Computed values

## Al2Si2O7 in P21/c
vdW-DF-cx results
calculated band gap: 5.1 eV

## TaMnIr2 in Pmmm, at 6 GPa
PBEsol results
remark: not the ground state
calculated band gap: 0.0 eV

## Te<sub>3</sub>Se<sub>4</sub> in C2/m
HSE06+D3(BJ) results
remark: doubtful
calculated band gap: 0.3 eV

## RuCu<sub>3</sub>Ga<sub>5</sub> in I-4m2
rMS-RPBEl results
calculated band gap: 0.0 eV

## Y4Au4SiGe3 in Cm, +2.4% biaxial strain in the (010) plane
HSE06 results
calculated band gap: 0.0 eV

## MnCoFe<sub>2</sub>Ni<sub>2</sub> in P2/m
PBEsol results
calculated band gap: 0.0 eV

## B19 TiPd in Pmma
WC results
calculated band gap: 0.0 eV

## MgAg<sub>2</sub>SiSe<sub>4</sub> in I-42m
CAM-B3LYP results
calculated band gap: 4.4 eV

## MgYCu<sub>2</sub> in Fm-3m
HSE06 results
calculated band gap: 0.0 eV

## KInBr<sub>3</sub> in R3, on the lattice of KInCl3
r2SCAN+D3(BJ) results
calculated band gap: 1.3 eV

## Fe<sub>3</sub>GeO<sub>4</sub> in I-42m, at 6 GPa
HSE06 results
remark: not the ground state
calculated band gap: 0.0 eV

## TaC in P-62m
r2SCAN results
calculated band gap: 0.0 eV

## InGa<sub>2</sub>AlAs<sub>4</sub> in Pm, +1.5% uniaxial strain along [100], other dimensions held
PBE0@PBE results
calculated band gap: 1.5 eV

## V<sub>2</sub>CrRuN<sub>4</sub> in P3m1
rMS-RPBEl results
calculated band gap: 0.0 eV

## C<sub>16</sub>H<sub>8</sub>Br<sub>8</sub>GaS<sub>4</sub>Se<sub>8</sub> in C2/c, +1% uniaxial strain along [001], other dimensions held
HISS results
calculated band gap: 0.0 eV

## Pb<sub>2</sub>CdSnSe<sub>2</sub>S<sub>2</sub> in Pm, +0.8% biaxial strain in the (100) plane
SOGGA11 results
calculated band gap: 0.0 eV